Calculated properties

crystal; symmetry; system; observed; functional; remark; result
MnBi2Te4; R-3m, rhombohedral; neutral Mn vacancy, cell size N_atoms = 28; -; DFT (LDA); doubtful: the moment doesn't fit the electron count, so bands are partly filled on this k-mesh; "net spin moment of the cell 13.22 μB; largest spin moment on one atom 4.370 μB"
ZnSiN2; R-3m, rhombohedral; (11-20) facet, 4.3 Å thin film; -; DFT (PBE); doubtful: the cell's symmetry or starting geometry may have kept it from a lower structure; "mean distance to the nearest neighbour 1.939 Å; distance between the film's outermost nuclei 3.070 Å; shortest distance between two atoms 1.843 Å"
H6AlO4Cl; C2/c, monoclinic; -; -; PBE+D3(BJ); -; "theoretical widest gap near the Fermi level 5.337 eV; theoretical gap between filled and empty levels 5.337 eV"
CoCu; P-6m2, hexagonal; (11-20) facet, 6.1 Å thin film; -; DFT (PBE); doubtful; spin polarisation near the Fermi level -70.99 %
InGaAlBSb4; Cm; -; -; DFT (PBE); -; "mean distance from Al to its 4 nearest neighbours 2.667 Å; mean distance from B to its 4 nearest neighbours 2.437 Å"
PaS2; Fm-3m, cubic; -; -; DFT (LDA); -; largest spin moment on one atom 0.741 μB
WPt; P4/mmm, tetragonal; -; -; PET-MAD-S 1.6 (machine-learned potential); -; volume 15.3 Å³ per atom
PbFCl-type YOCl; -; neutral H at an interstitial site, relative to the pure elements, supercell of 24 atoms; -; MACE-MPA-0 (machine-learned potential); -; defect formation energy 1.17 eV
GeHfSiO6; P2; -; -; DFT (PBEsol); -; mean electron mass 0.67 electron masses
VPBr; P6_3mc, hexagonal; Cl at the Br position, 1 in every 8 substituted; -; PBE+D3(BJ); -; "net spin moment of the cell 3.602 μB; largest spin moment on one atom 0.335 μB"
monoclinic GaTe; C2/m, monoclinic; -; band gap 1.66 eV (layered, 300 K); HSE06@PBE; -; theoretical smallest direct gap 1.322 eV
SnSiGe2; P-4m2; -; -; DFT (r2SCAN); -; "shear modulus (Hill average) 46.90 GPa; Young's modulus (Hill average) 114.1 GPa; energy of mixing from SnGe and SiGe in the F-43m structure 49.53 meV/atom"